[DD-PBE0 on HSE06 geometries] monoclinic HfO2, (Ti(Hf)–S(O)) defect complex, charge +1, spin 1/2, on the O site with 3 Hf at a mean 2.08 Å, about C1 symmetry, nucleus: Ti with 6 O at 1.87 to 2.45 Å and 1 S at 2.32 Å, part of the defect, 2.32 Å from the atom with the most spin (remark: this charge is never the stable one): net spin within the atom's Voronoi cell = 0.011 electrons